First-principles data

1. Ag5GeO4 [P21/c], (10-2) surface: r2SCAN meta-GGA surface energy 0.6 J m-2
2. Na2CdS2 [P3m1], (10-12)-oriented surface: r²SCAN+rVV10 surface energy 0.5 J m-2
3. SnGe4Te4Se [R3m], As on Te's site: a hydrogen-like model (on r²SCAN's band mass) (remark: a hydrogen-like estimate) ionisation energy of the defect's deepest level with respect to the closer band edge 0.00 eV, ionisation energy of the As acceptor (EA − E_VBM) 0.00 eV
4. Mg4CdTe5 [P3m1]: r²SCAN+rVV10 magnetization M 0.0 μB per atom
5. Pd4Zn [R-3m], (01-15)-oriented surface: r²SCAN+rVV10 surface energy 1.7 J m-2
6. Li5Nb6O18 [P1]: the study of doping limits (r²SCAN, against HSE06's band edges) n-type doping limit (E_CBM − EF) 4.50 eV
7. MgCd2Se2S [Cmc21]: r²SCAN+rVV10 cell volume per atom 26 A^3/atom
8. In3AsSe6 [Pm]: r2SCAN meta-GGA crystallographic density Dx 5.31 g/cm3, ΔE vs. competing phases 43 meV/atom, cohesive energy 3.03 eV per atom
9. SrZrTeO6 [P312]: r²SCAN, of the electrons alone, at long wavelengths optical anisotropy Δn 0.231, refractive index 1.845
10. Hf2PdSb3 [P-4m2]: r2SCAN meta-GGA bulk modulus 110 GPa
11. β-Mn2V2O7 [C2/m]: r²SCAN+U Li insertion capacity 159 mAh/g
12. rock-salt BaO: r²SCAN+rVV10, for its lowest face surface formation energy per unit area 0.53 J m-2, ionization potential of the surface 3.23 eV